Calculated properties

1. Sr3In2As4 (space group Pnnm): r2SCAN+rVV10 √⟨u_a²⟩ of As at 298 K 0.110 Å, square root of the b-axis mean-square displacement of As at 298 K 0.091 Å, 298 K rms displacement ⟨u_c²⟩^(1/2) of arsenic atoms 0.089 Å